{"compound": "Ti5Nb", "space_group": "Cmmm, No. 65", "method": "r²SCAN", "avg. Bader vol. (Ti) [Å^3]": 16.2, "avg. Bader vol. (Nb) [Å^3]": 25.4}
{"compound": "CsMnCr(CN)6", "space_group": "F-43m", "method": "r²SCAN", "avg. Bader vol. (Cs) [Å^3]": 42.5, "avg. Bader vol. (Mn) [Å^3]": 9.8, "avg. Bader vol. (Cr) [Å^3]": 8.2, "avg. Bader vol. (C) [Å^3]": 12.6, "avg. Bader vol. (N) [Å^3]": 21.4}
{"compound": "Sr3CaH4Br4", "space_group": "P4mm", "method": "r2SCAN+rVV10", "avg. Bader vol. (Sr) [Å^3]": 18.2, "avg. Bader vol. (Ca) [Å^3]": 14.1, "avg. Bader vol. (H) [Å^3]": 11.4, "avg. Bader vol. (Br) [Å^3]": 33.4}
{"compound": "AgGaAl2", "space_group": "R-3m, No. 166", "method": "r²SCAN", "avg. Bader vol. (Ag) [Å^3]": 20.8, "avg. Bader vol. (Ga) [Å^3]": 20.4, "avg. Bader vol. (Al) [Å^3]": 12.6}
{"compound": "Ra2PdO3", "space_group": "Immm, No. 71", "method": "r²SCAN", "avg. Bader vol. (Ra) [Å^3]": 26.9, "avg. Bader vol. (Pd) [Å^3]": 17.6, "avg. Bader vol. (O) [Å^3]": 14.0}
{"compound": "Pd7Cu4Au", "space_group": "P-3m1, No. 164", "method": "r²SCAN", "avg. Bader vol. (Pd) [Å^3]": 15.4, "avg. Bader vol. (Cu) [Å^3]": 11.3, "avg. Bader vol. (Au) [Å^3]": 17.0}
{"compound": "Ca3AlP3", "space_group": "Cmce", "method": "r²SCAN", "avg. Bader vol. (Ca) [Å^3]": 14.5, "avg. Bader vol. (Al) [Å^3]": 5.9, "avg. Bader vol. (P) [Å^3]": 38.1}
{"compound": "LiLaPdSn", "space_group": "F-43m", "method": "r²SCAN", "avg. Bader vol. (Li) [Å^3]": 3.8, "avg. Bader vol. (La) [Å^3]": 22.9, "avg. Bader vol. (Pd) [Å^3]": 24.9, "avg. Bader vol. (Sn) [Å^3]": 32.7}
{"compound": "Sr2Au2BiP", "space_group": "P-6m2", "method": "r2SCAN+rVV10", "avg. Bader vol. (Sr) [Å^3]": 19.3, "avg. Bader vol. (Au) [Å^3]": 28.9, "avg. Bader vol. (Bi) [Å^3]": 33.2, "avg. Bader vol. (P) [Å^3]": 28.0}
{"compound": "NiInNbSe3", "space_group": "P21/m, No. 11", "method": "r²SCAN", "avg. Bader vol. (Ni) [Å^3]": 12.5, "avg. Bader vol. (In) [Å^3]": 28.6, "avg. Bader vol. (Nb) [Å^3]": 13.4, "avg. Bader vol. (Se) [Å^3]": 27.4}
{"compound": "K4HF3", "space_group": "Pm-3m, No. 221", "method": "r²SCAN", "avg. Bader vol. (K) [Å^3]": 20.5, "avg. Bader vol. (H) [Å^3]": 17.1, "avg. Bader vol. (F) [Å^3]": 18.7}
{"compound": "Dy5Si3C", "space_group": "P63/mcm, No. 193", "method": "r²SCAN", "avg. Bader vol. (Dy) [Å^3]": 17.4, "avg. Bader vol. (Si) [Å^3]": 31.5, "avg. Bader vol. (C) [Å^3]": 16.7}